Relaxed structures from a DFT study of interstitial Zn at the Sb core of the 30° Shockley partial in AlSb (F-43m)

They can include metastable forms and reference structures, such as a clean host or a free molecule. Learned potentials proposed many of the starting structures, and made any amorphous part.

The defect in the dipole's cell (Al288Sb288Zn, charge +2), relaxed in r2SCAN:
577
Lattice="23.3494 -21.4254 1.0394 22.1577 21.4254 -0.9375 0 0 17.4789" pbc="T T T"
Sb 13.611 10.258 -0.402
Al 16.156 11.137 -0.264
Al 31.291 11.13 -0.332
Sb 18.732 6.691 -0.213
Sb 26.31 6.668 -0.179
Al 21.266 7.568 -0.179
Al 28.827 7.55 -0.239
Sb 21.231 10.24 -0.191
Sb 28.788 10.223 -0.242
Al 23.757 11.123 -0.186
Sb 16.184 13.816 -0.235
Al 18.724 14.7 -0.156
Al 26.271 14.687 -0.18
Al 26.393 3.997 -0.119
Sb 23.754 13.798 -0.146
Sb 18.791 17.375 -0.063
Sb 26.296 17.363 -0.095
Al 24.018 0.44 0.04
Al 21.328 18.283 -0.036
Sb 14.109 -0.5 0.087
Al 14.124 -3.23 0.252
Al 29.278 -3.118 0.253
Sb 31.913 -7.558 0.42
Sb 34.466 -3.908 0.415
Al 11.674 -6.889 0.487
Al 34.445 -6.611 0.523
Sb 11.696 -4.252 0.518
Sb 9.127 -7.636 0.641
Al 6.636 -3.151 0.771
Al 37.027 -3.065 0.91
Sb 6.698 -0.457 0.937
Al 4.244 0.488 1.049
Sb 44.899 -0.462 1.167
Al 42.398 0.446 1.232
Sb 4.603 3.145 1.319
Sb 37.195 -0.406 1.366
Al 7.162 4.024 1.389
Sb 7.232 6.699 1.492
Al 37.579 4.073 1.616
Sb 37.619 6.737 1.656
Al 9.78 7.559 1.699
Sb 12.441 3.107 1.809
Sb 35.072 3.256 1.809
Al 32.586 7.609 1.804
Sb 32.561 10.273 1.831
Al 12.342 11.178 1.759
Al 14.968 4.033 1.941
Sb 14.913 6.7 1.865
Sb 30.093 6.676 1.938
Sb 17.432 10.253 1.935
Sb 10.426 -0.676 1.999
Al 30.163 3.999 2.003
Sb 22.526 6.673 2.017
Al 17.454 7.58 1.958
Al 25.052 7.555 2.007
Sb 25.012 10.228 1.996
Al 19.967 11.134 1.992
Al 27.531 11.11 1.951
Sb 19.979 13.809 2.031
Sb 27.518 13.783 1.987
Al 22.506 14.699 2.049
Sb 32.742 -0.454 2.119
Sb 20.071 3.133 2.067
Sb 27.655 3.107 2.069
Al 22.616 4.004 2.081
Sb 22.559 17.374 2.142
Al 25.079 18.282 2.118
Sb 25.308 -0.46 2.219
Al 27.823 0.436 2.18
Al 12.778 0.493 2.239
Al 20.369 0.495 2.249
Sb 17.765 -0.431 2.273
Sb 20.4 -18.299 2.395
Al 22.917 -17.392 2.358
Sb 22.99 -14.716 2.441
Al 23.004 -6.696 2.448
Sb 22.942 -4.021 2.375
Al 17.944 -3.164 2.4
Al 25.466 -3.13 2.381
Zn 15.23 -1.39 2.442
Al 17.972 -13.816 2.506
Al 25.516 -13.823 2.451
Sb 17.98 -11.14 2.534
Sb 25.547 -11.146 2.482
Al 20.498 -10.261 2.483
Al 28.078 -10.258 2.528
Sb 20.481 -7.583 2.465
Sb 28.074 -7.581 2.499
Sb 15.397 -4.097 2.509
Sb 30.568 -4.011 2.479
Al 33.095 -3.077 2.532
Al 15.413 -6.865 2.551
Al 30.608 -6.686 2.58
Al 10.382 -3.288 2.623
Al 35.057 0.717 2.618
Sb 33.164 -11.174 2.688
Al 12.931 -10.317 2.674
Sb 12.89 -7.641 2.713
Sb 35.717 -7.553 2.739
Al 7.868 -6.762 2.842
Sb 7.875 -4.094 2.908
Al 38.266 -6.698 2.98
Al 8.145 0.471 3.013
Sb 38.326 -4.021 3.069
Al 40.887 -3.143 3.169
Sb 3.078 -0.461 3.24
Al 0.583 0.458 3.302
Sb 41.152 -0.475 3.398
Al 38.654 0.397 3.502
Sb 8.489 3.092 3.558
Sb 38.803 3.099 3.75
Al 11.054 3.924 3.928
Sb 11.072 6.622 3.913
Al 36.366 7.599 3.861
Al 33.87 4.174 4.004
Sb 33.827 6.815 3.996
Al 13.606 7.563 4.029
Sb 13.612 10.254 3.97
Al 31.308 11.133 4.038
Al 28.836 7.565 4.128
Sb 28.796 10.238 4.126
Al 16.152 11.142 4.109
Sb 16.174 13.823 4.14
Sb 16.26 3.147 4.168
Sb 31.427 3.105 4.175
Al 18.807 4.021 4.247
Al 26.396 4 4.248
Sb 18.727 6.688 4.16
Sb 26.321 6.673 4.189
Al 21.263 7.568 4.197
Sb 21.233 10.24 4.178
Al 23.759 11.127 4.185
Sb 23.766 13.803 4.222
Al 18.715 14.701 4.219
Al 26.286 14.695 4.19
Al 31.525 0.409 4.329
Sb 23.879 3.112 4.277
Sb 18.772 17.376 4.319
Sb 26.337 17.376 4.272
Al 21.306 18.281 4.34
Sb 21.549 -0.461 4.439
Sb 29.022 -0.461 4.411
Al 24.063 0.446 4.396
Sb 24.162 -18.29 4.538
Al 16.439 0.511 4.496
Al 19.144 -17.404 4.597
Al 26.695 -17.382 4.552
Sb 26.777 -14.707 4.64
Al 21.73 -13.828 4.634
Sb 24.263 -7.583 4.644
Sb 19.168 -4.025 4.604
Sb 26.736 -4.024 4.589
Al 21.686 -3.136 4.552
Al 29.263 -3.123 4.63
Sb 13.862 -0.416 4.606
Sb 19.213 -14.723 4.674
Al 29.312 -13.817 4.707
Sb 21.752 -11.148 4.667
Sb 29.357 -11.137 4.727
Al 16.72 -10.277 4.731
Al 24.276 -10.259 4.663
Sb 16.711 -7.593 4.74
Al 19.228 -6.705 4.65
Al 26.793 -6.698 4.67
Al 14.08 -3.161 4.725
Sb 14.212 -11.165 4.83
Al 31.898 -10.247 4.847
Sb 31.918 -7.555 4.789
Sb 34.485 -3.906 4.78
Al 11.617 -6.703 4.894
Al 34.452 -6.61 4.889
Sb 11.572 -3.993 4.894
Sb 9.124 -7.619 5.013
Al 6.699 -3.154 5.142
Sb 6.97 -0.472 5.248
Al 35.117 0.716 5.233
Al 37.068 -3.099 5.258
Al 4.436 0.459 5.378
Sb 44.82 -0.462 5.562
Al 42.321 0.448 5.639
Sb 37.432 -0.474 5.715
Sb 4.634 3.13 5.679
Al 7.182 4.015 5.742
Sb 7.243 6.693 5.849
Al 37.606 4.076 5.955
Sb 37.628 6.739 6.025
Sb 35.116 3.233 6.133
Al 9.788 7.556 6.061
Al 12.342 11.18 6.129
Sb 12.398 3.061 6.204
Sb 14.898 6.671 6.24
Al 32.58 7.623 6.207
Sb 32.562 10.283 6.215
Al 14.95 3.993 6.338
Al 30.152 4.005 6.341
Sb 30.088 6.681 6.307
Al 17.441 7.567 6.332
Sb 17.427 10.242 6.302
Al 27.531 11.107 6.323
Sb 20.09 3.125 6.441
Sb 27.646 3.108 6.44
Sb 22.533 6.677 6.386
Al 25.056 7.558 6.374
Sb 25.013 10.229 6.365
Al 19.964 11.127 6.361
Sb 19.982 13.802 6.396
Sb 27.512 13.779 6.363
Al 22.509 14.697 6.414
Sb 32.962 -0.393 6.472
Al 22.616 4.008 6.453
Sb 22.566 17.373 6.5
Al 25.087 18.287 6.473
Sb 17.776 -0.461 6.606
Sb 25.274 -0.463 6.614
Al 27.778 0.437 6.581
Al 20.274 0.464 6.59
Al 22.904 -17.39 6.732
Sb 20.383 -18.298 6.77
Sb 22.985 -14.714 6.812
Al 25.509 -13.814 6.823
Sb 20.473 -7.578 6.846
Al 22.996 -6.695 6.823
Sb 22.934 -4.02 6.757
Sb 30.593 -3.988 6.844
Al 17.894 -3.132 6.771
Al 25.456 -3.131 6.755
Al 17.977 -13.81 6.873
Sb 17.98 -11.136 6.911
Sb 25.547 -11.138 6.852
Al 20.497 -10.255 6.856
Al 28.08 -10.249 6.901
Sb 28.084 -7.57 6.869
Al 15.416 -6.724 6.917
Al 30.62 -6.67 6.948
Sb 15.395 -4.04 6.861
Al 33.126 -3.042 6.889
Al 12.594 0.487 6.939
Al 12.931 -10.304 7.013
Sb 12.919 -7.637 7.012
Sb 33.167 -11.176 7.055
Sb 35.712 -7.551 7.112
Al 7.862 -6.771 7.224
Al 10.362 -3.279 7.213
Sb 7.857 -4.108 7.314
Al 38.26 -6.694 7.361
Sb 38.307 -4.014 7.467
Sb 3.124 -0.454 7.533
Al 40.866 -3.133 7.553
Al 0.623 0.459 7.617
Al 7.967 0.504 7.566
Sb 41.058 -0.457 7.821
Sb 10.324 -0.664 7.851
Al 38.552 0.472 7.963
Sb 8.452 3.124 7.951
Sb 38.786 3.147 8.135
Al 36.362 7.608 8.227
Al 11.04 3.934 8.321
Al 33.869 4.052 8.347
Sb 11.064 6.63 8.284
Sb 13.612 10.255 8.337
Sb 33.853 6.725 8.353
Al 13.602 7.565 8.398
Al 31.291 11.132 8.411
Sb 16.281 3.124 8.545
Sb 31.392 3.133 8.533
Sb 18.733 6.693 8.529
Al 28.827 7.551 8.502
Sb 21.231 10.241 8.549
Sb 28.788 10.223 8.498
Al 16.155 11.136 8.477
Sb 16.184 13.815 8.505
Al 31.611 0.471 8.615
Sb 23.876 3.108 8.649
Al 18.808 4.026 8.605
Al 26.392 3.998 8.621
Sb 26.311 6.669 8.561
Al 21.266 7.571 8.564
Al 23.757 11.125 8.554
Sb 23.754 13.799 8.593
Al 18.723 14.7 8.583
Al 26.27 14.688 8.561
Sb 26.296 17.363 8.645
Sb 29.101 -0.451 8.745
Sb 18.791 17.375 8.676
Al 21.328 18.283 8.704
Sb 21.495 -0.451 8.803
Al 24.01 0.439 8.781
Al 16.577 0.476 8.79
Sb 24.172 -18.29 8.897
Al 26.704 -17.384 8.907
Al 21.657 -3.122 8.925
Sb 14.129 -0.495 8.896
Al 19.144 -17.397 8.975
Sb 19.212 -14.717 9.046
Sb 26.781 -14.709 8.999
Al 21.729 -13.824 9.006
Sb 21.755 -11.146 9.036
Al 24.278 -10.255 9.034
Sb 24.268 -7.579 9.012
Al 19.198 -6.695 9.026
Al 26.797 -6.69 9.038
Sb 19.142 -4.017 8.964
Sb 26.746 -4.015 8.956
Al 29.277 -3.117 8.992
Al 29.319 -13.828 9.069
Sb 29.358 -11.145 9.094
Al 16.705 -10.263 9.102
Sb 16.682 -7.584 9.096
Al 14.129 -3.179 9.054
Sb 14.19 -11.143 9.198
Al 31.897 -10.251 9.214
Sb 31.913 -7.558 9.159
Al 11.675 -6.878 9.246
Sb 34.466 -3.908 9.154
Al 34.445 -6.61 9.262
Sb 11.705 -4.244 9.256
Sb 9.13 -7.636 9.383
Al 6.636 -3.149 9.516
Al 37.028 -3.065 9.649
Sb 6.686 -0.456 9.683
Al 4.236 0.49 9.79
Sb 44.9 -0.462 9.907
Al 42.399 0.446 9.972
Sb 37.195 -0.406 10.106
Sb 4.601 3.146 10.059
Al 7.162 4.024 10.131
Sb 7.232 6.699 10.231
Al 37.579 4.074 10.355
Sb 37.619 6.737 10.394
Al 9.781 7.558 10.434
Sb 35.072 3.256 10.548
Al 32.586 7.612 10.543
Al 12.343 11.178 10.498
Sb 12.436 3.08 10.558
Sb 14.911 6.691 10.604
Sb 32.565 10.274 10.57
Al 14.963 4.02 10.686
Al 30.163 4 10.743
Sb 30.094 6.676 10.677
Al 17.45 7.579 10.698
Al 25.052 7.558 10.746
Sb 25.013 10.23 10.735
Sb 17.431 10.252 10.674
Al 19.966 11.134 10.732
Al 27.53 11.111 10.691
Sb 27.517 13.782 10.727
Sb 10.425 -0.673 10.768
Sb 20.081 3.12 10.807
Sb 27.656 3.107 10.809
Al 22.607 4.006 10.82
Sb 22.529 6.675 10.756
Sb 19.979 13.809 10.771
Al 22.506 14.699 10.789
Sb 32.741 -0.454 10.858
Al 27.82 0.436 10.92
Sb 22.559 17.374 10.882
Al 25.08 18.282 10.858
Sb 25.307 -0.458 10.958
Sb 17.735 -0.448 11.027
Al 12.803 0.46 11.001
Al 20.244 0.456 10.984
Sb 20.4 -18.299 11.134
Al 22.917 -17.391 11.097
Sb 22.936 -4.016 11.113
Al 17.879 -3.121 11.142
Al 25.459 -3.128 11.119
Sb 22.99 -14.715 11.18
Al 17.971 -13.812 11.244
Al 25.515 -13.822 11.19
Sb 25.546 -11.146 11.221
Al 20.494 -10.255 11.222
Sb 20.474 -7.579 11.204
Sb 28.073 -7.581 11.238
Al 22.995 -6.69 11.187
Sb 15.381 -4.035 11.243
Sb 30.567 -4.01 11.219
Sb 17.977 -11.139 11.271
Al 28.077 -10.257 11.268
Al 15.416 -6.715 11.291
Al 30.607 -6.686 11.319
Al 33.094 -3.076 11.271
Sb 33.165 -11.174 11.425
Al 12.932 -10.3 11.414
Al 10.387 -3.291 11.367
Al 35.056 0.717 11.356
Sb 12.92 -7.634 11.45
Sb 35.717 -7.553 11.478
Al 7.866 -6.762 11.581
Sb 7.878 -4.096 11.648
Al 38.267 -6.698 11.719
Sb 38.326 -4.021 11.809
Al 8.146 0.466 11.752
Al 40.888 -3.143 11.909
Sb 3.076 -0.461 11.982
Al 0.582 0.459 12.043
Sb 41.153 -0.474 12.138
Al 38.655 0.397 12.242
Sb 8.487 3.091 12.298
Sb 38.803 3.099 12.489
Sb 11.07 6.631 12.649
Al 36.365 7.6 12.599
Al 11.052 3.935 12.656
Al 33.87 4.174 12.744
Sb 33.827 6.814 12.734
Sb 13.612 10.255 12.709
Al 13.606 7.565 12.763
Al 16.152 11.143 12.848
Al 31.306 11.13 12.774
Sb 16.258 3.124 12.908
Sb 31.427 3.104 12.915
Sb 18.726 6.684 12.897
Sb 26.32 6.672 12.927
Al 21.26 7.567 12.933
Al 28.835 7.564 12.866
Sb 21.232 10.24 12.918
Sb 28.795 10.236 12.865
Al 23.758 11.127 12.924
Sb 16.174 13.823 12.879
Al 26.285 14.695 12.928
Sb 23.879 3.111 13.012
Al 18.797 4.015 12.967
Al 26.393 3.999 12.986
Sb 23.765 13.803 12.961
Al 18.715 14.701 12.959
Sb 26.339 17.375 13.012
Al 24.05 0.443 13.132
Al 31.523 0.409 13.069
Sb 18.772 17.376 13.059
Al 21.307 18.281 13.08
Sb 21.544 -0.454 13.151
Sb 29.02 -0.462 13.151
Al 16.413 0.469 13.17
Sb 24.162 -18.289 13.277
Al 19.144 -17.403 13.336
Al 26.694 -17.381 13.291
Sb 19.161 -4.025 13.313
Sb 26.734 -4.023 13.326
Al 21.672 -3.124 13.287
Sb 13.887 -0.471 13.307
Sb 19.213 -14.722 13.412
Sb 26.777 -14.707 13.379
Al 21.729 -13.826 13.373
Al 29.313 -13.817 13.446
Sb 21.75 -11.147 13.404
Al 24.275 -10.258 13.402
Sb 24.261 -7.581 13.38
Al 19.213 -6.7 13.389
Al 26.79 -6.697 13.409
Al 14.089 -3.146 13.409
Al 29.262 -3.123 13.369
Sb 29.357 -11.136 13.466
Al 16.718 -10.267 13.467
Sb 16.701 -7.594 13.453
Sb 31.918 -7.555 13.528
Sb 34.485 -3.906 13.519
Sb 14.213 -11.167 13.565
Al 31.898 -10.247 13.585
Al 11.618 -6.711 13.613
Al 34.452 -6.61 13.627
Sb 11.59 -4.01 13.632
Sb 9.125 -7.624 13.75
Al 6.702 -3.157 13.879
Al 37.068 -3.099 13.997
Sb 6.969 -0.474 13.988
Al 35.116 0.716 13.972
Al 4.436 0.459 14.119
Sb 44.82 -0.462 14.304
Al 42.32 0.448 14.379
Sb 4.633 3.13 14.418
Sb 37.431 -0.474 14.454
Al 7.181 4.016 14.477
Sb 7.243 6.694 14.589
Al 37.606 4.076 14.694
Sb 37.628 6.739 14.763
Al 9.786 7.56 14.798
Sb 12.385 3.083 14.939
Sb 35.116 3.232 14.872
Al 32.579 7.621 14.946
Al 12.342 11.182 14.867
Al 14.942 3.998 15.05
Sb 14.897 6.675 14.978
Sb 30.087 6.68 15.046
Sb 17.427 10.242 15.041
Sb 32.562 10.281 14.952
Al 30.152 4.004 15.08
Sb 22.532 6.676 15.122
Al 17.441 7.567 15.065
Al 25.055 7.557 15.111
Sb 25.012 10.228 15.104
Al 19.964 11.127 15.099
Al 27.53 11.107 15.061
Sb 19.982 13.802 15.136
Sb 27.512 13.778 15.102
Sb 32.962 -0.393 15.211
Sb 20.089 3.124 15.166
Sb 27.646 3.107 15.178
Al 22.615 4.007 15.185
Al 22.509 14.697 15.154
Sb 22.567 17.373 15.24
Al 25.087 18.286 15.212
Sb 17.778 -0.462 15.305
Sb 25.272 -0.464 15.348
Al 27.776 0.436 15.322
Al 20.275 0.462 15.301
Sb 20.383 -18.297 15.509
Al 22.904 -17.39 15.471
Sb 22.933 -4.02 15.485
Al 17.898 -3.131 15.479
Al 25.456 -3.132 15.493
Al 12.566 0.466 15.463
Sb 22.985 -14.714 15.551
Al 17.977 -13.812 15.612
Al 25.51 -13.814 15.562
Sb 17.98 -11.138 15.644
Sb 25.547 -11.138 15.59
Al 20.497 -10.256 15.595
Al 28.08 -10.249 15.64
Sb 20.473 -7.58 15.577
Sb 28.084 -7.57 15.607
Al 15.419 -6.734 15.631
Al 22.995 -6.695 15.561
Sb 15.402 -4.054 15.558
Sb 30.593 -3.989 15.582
Al 33.126 -3.042 15.628
Al 12.931 -10.309 15.746
Sb 12.92 -7.643 15.739
Al 30.62 -6.671 15.686
Sb 33.166 -11.173 15.794
Sb 35.712 -7.55 15.851
Al 10.371 -3.291 15.926
Al 7.862 -6.773 15.957
Al 38.26 -6.693 16.101
Sb 7.863 -4.109 16.054
Sb 38.307 -4.014 16.207
Al 40.866 -3.133 16.292
Sb 3.125 -0.454 16.274
Al 7.985 0.499 16.297
Al 0.624 0.459 16.358
Sb 10.351 -0.671 16.558
Sb 41.057 -0.457 16.561
Al 38.551 0.472 16.703
Sb 8.451 3.122 16.689
Sb 38.786 3.147 16.875
Al 11.03 3.95 17.046
Sb 11.061 6.641 17.026
Al 36.362 7.604 16.966
Al 33.869 4.051 17.086
Sb 33.852 6.724 17.092
Al 13.601 7.569 17.133
Sb 16.273 3.136 17.274
Sb 31.392 3.132 17.273
Al 18.808 4.025 17.323
Al 31.611 0.47 17.354
Sb 23.874 3.107 17.384
Sb 21.494 -0.463 17.521
Sb 29.101 -0.452 17.484
Al 16.591 0.492 17.464
Sb 24.172 -18.29 17.637
Al 26.704 -17.385 17.646
Al 19.144 -17.398 17.715
Sb 26.781 -14.71 17.739
Al 21.73 -13.826 17.746
Sb 24.27 -7.58 17.749
Sb 19.151 -4.025 17.672
Sb 26.747 -4.016 17.693
Al 21.671 -3.135 17.662
Sb 19.212 -14.718 17.785
Al 29.319 -13.828 17.808
Sb 21.756 -11.147 17.774
Sb 29.358 -11.145 17.833
Al 16.708 -10.28 17.839
Al 24.28 -10.257 17.773
Sb 16.693 -7.593 17.813
Al 19.213 -6.705 17.764
Al 26.799 -6.691 17.777
Sb 14.189 -11.146 17.934
Al 31.896 -10.251 17.954
